Simulation summary

Calculations on the reaction [C7H8N]* + HfCl4 → Cl* + [C7H8N]HfCl3 at a full inhibitor layer of p-toluidine (bound by toluidine + OH* → C7H8N* + H2O; 4.2 per nm²) on amorphous HfO2 with 6.7 OH per nm² (1.19 nm² cell, gas at 10 Pa) with transition-state theory on optB88-vdW//r²SCAN+rVV10 (remark: not checked against measurements; an unconfirmed saddle; one patch of a glass that a learned potential made; with estimated vibrations) yield a log10 of the site-normalized net reaction rate in s⁻¹ at 150 °C, with competing channels neglected of -10.5, a log10 of the site-normalized net reaction rate in s⁻¹ at 250 °C, with competing channels neglected of -8.8 and a log10 of the site-normalized net reaction rate in s⁻¹ at 350 °C, with competing channels neglected of -7.6.